{"compound": "In4AlAs4Sb", "space_group": "R3m, rhombohedral", "method": "hybrid DFT (HSE06)", "computed band gap [eV]": 0.0}
{"compound": "Y2S3", "space_group": "C2/c", "method": "DFT (LDA)", "computed band gap [eV]": 1.4, "experimental value": "Y2S3 (monoclinic, P21/m): band gap = 2.58 eV"}
{"compound": "Ag2IrCuAl2", "space_group": "F222, orthorhombic", "system": "on the lattice of Ru2IrCuAl2", "method": "r2SCAN+SOC", "computed band gap [eV]": 0.0}
{"compound": "CsInBr3", "space_group": "Imm2, orthorhombic", "system": "-4.5% biaxial strain in the (001) plane", "method": "DFT (r2SCAN)", "volume [Å³ per atom]": 42}
{"compound": "AgGaGeSe4", "space_group": "I-4, tetragonal", "method": "DFT-PBEsol", "mean electron effective mass [electron masses]": 0.13}
{"compound": "LiZnSO4F", "space_group": "C2/c, monoclinic", "method": "DFT (r2SCAN)", "formation energy [eV per atom]": -2.0}
{"compound": "A15 Ti3Ir", "method": "PBEsol+DMFT", "largest lasting moment of a d shell in the paramagnet [μB]": 0.196, "largest instantaneous moment of a d shell [μB]": 1.634, "mass enhancement of the quasiparticles": 1.192}
{"compound": "SnSi3S4Te4", "space_group": "P1, triclinic", "method": "PET-OMAD-S+D3(BJ) (machine-learned potential)", "volume [Å³ per atom]": 26}
{"compound": "AcOH", "space_group": "R-3m, rhombohedral", "method": "r2SCAN+D3(BJ)", "remark": "without LO-TO splitting", "highest zone-center phonon frequency [cm⁻¹]": 929}
{"compound": "SrCaP", "space_group": "P2/m", "method": "r2SCAN+D3(BJ)", "density [g/cm³]": 2.315, "mean distance to the nearest neighbour [Å]": 2.869, "mean distance from Sr to its 3 nearest neighbours [Å]": 2.987, "mean distance from Ca to its 3 nearest neighbours [Å]": 2.832}
{"compound": "V5Ru", "space_group": "Cmmm", "system": "+1.5% biaxial strain in the (100) plane, other dimensions held", "method": "DFT (LDA)", "computed band gap [eV]": 0.0}
{"compound": "Hf2SnPtSe8", "space_group": "P2/m", "system": "+1.2% uniaxial strain along [100]", "method": "r2SCAN+D3(BJ)", "volume [Å³ per atom]": 25}
{"compound": "LaZn3Ga", "space_group": "I4mm, tetragonal", "method": "PET-OMat-S (machine-learned potential)", "remark": "without LO-TO splitting", "highest zone-center phonon frequency [cm⁻¹]": 204}
{"compound": "SrMg2P2", "space_group": "P-3m1, trigonal", "system": "+1.6% uniaxial strain along [0001]", "method": "DFT (r2SCAN)", "volume [Å³ per atom]": 23}
{"compound": "Al2CO", "space_group": "I-42d, tetragonal", "system": "-2% uniaxial strain along [100]", "method": "PET-OMAD-S (machine-learned potential)", "volume [Å³ per atom]": 11}
{"compound": "Fe7Mn", "space_group": "Im-3m", "method": "hybrid DFT (HSE06)", "net magnetic moment [μB per atom]": 3.0}
{"compound": "ScHfIr2", "space_group": "Cmmm, orthorhombic", "method": "mBEEF", "density of states within about 0.2 eV of the Fermi level [states/eV per atom]": 0.438, "mean Fermi velocity [10⁵ m/s]": 5.602}
{"compound": "HgZnS2", "space_group": "Pna21", "method": "hybrid DFT (HSE06)", "volume [Å³ per atom]": 23}
{"compound": "FeIr5", "space_group": "Cmmm, orthorhombic", "method": "hybrid DFT (HSE06)", "net magnetic moment [μB per atom]": 0.0}
{"compound": "AuTlBr4", "space_group": "C2/m, monoclinic", "system": "-2.25% biaxial strain in the (010) plane, other dimensions held", "method": "r2SCAN+rVV10", "remark": "without LO-TO splitting", "highest zone-center phonon frequency [cm⁻¹]": 245}
{"compound": "SbGaS3", "space_group": "R3c, rhombohedral", "method": "DFT (r2SCAN)", "computed band gap [eV]": 0.8}
{"compound": "CdTlSbTe", "space_group": "R3m, rhombohedral", "method": "DFT-PBEsol", "formation energy [eV per atom]": -0.1}
{"compound": "TaRuNiCu", "space_group": "Pmmm, orthorhombic", "system": "-2.4% biaxial strain in the (001) plane, other dimensions held", "method": "DFT (r2SCAN)", "mean distance to the nearest neighbour [Å]": 2.517, "shortest distance from Cu to its first shell of neighbours [Å]": 2.517, "longest distance from Cu to its first shell of neighbours [Å]": 2.714}
{"compound": "Li2BeSi", "space_group": "F-43m, cubic", "method": "SCAN", "volume [Å³ per atom]": 12}
{"compound": "Fe3Ni4Ga", "space_group": "P4/mmm", "method": "SevenNet-0 (machine-learned potential)", "remark": "without LO-TO splitting", "highest zone-center phonon frequency [cm⁻¹]": 254}
{"compound": "MgCdPb2As4", "space_group": "I-4", "method": "DFT-PBEsol", "formation energy [eV per atom]": 0.0}
{"compound": "Ag2CuIn", "space_group": "P4/mmm, tetragonal", "method": "DFT (r2SCAN)", "volume [Å³ per atom]": 17}
{"compound": "Na2AlGaS4", "space_group": "I-42m, tetragonal", "method": "SevenNet-l3i5+D3(BJ) (machine-learned potential)", "volume [Å³ per atom]": 19}
{"compound": "CoIrGe2", "space_group": "Pmn21", "method": "hybrid DFT (HSE06)", "remark": "doubtful: it relaxed to a cell whose proportions differ from the given one's by over 8%", "volume [Å³ per atom]": 14}
{"compound": "CrAu4", "space_group": "C2/m, monoclinic", "system": "+1.5% biaxial strain in the (001) plane", "method": "DFT (LDA)", "net magnetic moment [μB per atom]": 0.0}
{"compound": "TlCdRhCl6", "space_group": "P312, trigonal", "system": "+1% biaxial strain in the (10-10) plane, other dimensions held", "method": "hybrid DFT (HSE06)", "computed band gap [eV]": 3.3}
{"compound": "NbVC", "space_group": "P21/m, monoclinic", "method": "DFT-PBEsol", "lowest optical phonon at the zone centre (negative if imaginary) [cm⁻¹]": 162.0}